Calculated properties

Compound & Symmetry & Method & Result \\
\hline
C14H30O22S2Zn & P-1, triclinic & r²SCAN + SOC & valence spin splitting 0.00 meV; valence spin splitting coefficient α 0.00 eV Å; conduction spin splitting 0.00 meV; conduction spin splitting coefficient α 0.00 eV Å \\
Rb3Tl3PbCl8 & R-3m, rhombohedral & r²SCAN + SOC & valence spin splitting 0.00 meV; valence spin splitting coefficient α 0.00 eV Å; conduction spin splitting 0.00 meV; conduction spin splitting coefficient α 0.00 eV Å \\
Ba2MgUS6 & P21/c, monoclinic & r²SCAN + SOC & valence spin splitting 0.00 meV; valence spin splitting coefficient α 0.00 eV Å; conduction spin splitting 0.00 meV; conduction spin splitting coefficient α 0.00 eV Å \\
C2H13NO12Se2U & P-1 & r²SCAN + SOC & valence spin splitting 0.00 meV; valence spin splitting coefficient α 0.00 eV Å; conduction spin splitting 0.00 meV; conduction spin splitting coefficient α 0.00 eV Å \\
InGaSnO5 & P2/m, monoclinic & r²SCAN + SOC & valence spin splitting 0.00 meV; valence spin splitting coefficient α 0.00 eV Å; conduction spin splitting 0.00 meV; conduction spin splitting coefficient α 0.00 eV Å \\
C15H12BrClN2O3 & Cc, monoclinic & r²SCAN + SOC & valence spin splitting 3 meV; conduction spin splitting 0.00 meV \\
C11H16Cl3N5Pd & P-1, triclinic & r²SCAN + SOC & valence spin splitting 0.00 meV; valence spin splitting coefficient α 0.00 eV Å; conduction spin splitting 0.00 meV; conduction spin splitting coefficient α 0.00 eV Å \\
PaTiO4Cl & C2/m, monoclinic & r²SCAN + SOC & valence spin splitting 0.00 meV; valence spin splitting coefficient α 0.00 eV Å; conduction spin splitting 0.00 meV; conduction spin splitting coefficient α 0.00 eV Å \\
Cs2RbPO4 & Imm2 & r²SCAN + SOC & valence spin splitting 0.00 meV; conduction spin splitting 0.00 meV \\
Ba2(BO3)Br & P-3m1, trigonal & r²SCAN + SOC & valence spin splitting 0.00 meV; valence spin splitting coefficient α 0.00 eV Å; conduction spin splitting 0.00 meV; conduction spin splitting coefficient α 0.00 eV Å \\
Sr2TiO3F2 & P4/nmm, tetragonal & r²SCAN + SOC & valence spin splitting 0.00 meV; valence spin splitting coefficient α 0.00 eV Å; conduction spin splitting 0.00 meV; conduction spin splitting coefficient α 0.00 eV Å \\
Mg2SiS4 & I-42m & r²SCAN + SOC & valence spin splitting 9 meV; conduction spin splitting 0.00 meV \\